First-principles data

Within PET-OMat-S (machine-learned potential), ordered In₀.₇₅Ga₀.₂₅P₀.₇₅Sb₀.₂₅ (R3m) (uniaxial strain ε = +1.5% along [1-100]) is found to have an E(ε) − E(0) of 1.576 meV per atom and an applied uniaxial stress (σ > 0 for tension) of 1.230 GPa.
ZnTe (F-43m) (+3% shear strain between [001] and [110]) was studied in PET-OMat-S+D3(BJ) (machine-learned potential), where its E(ε) − E(0) equals 2.183 meV per atom and its τ equals 0.850 GPa.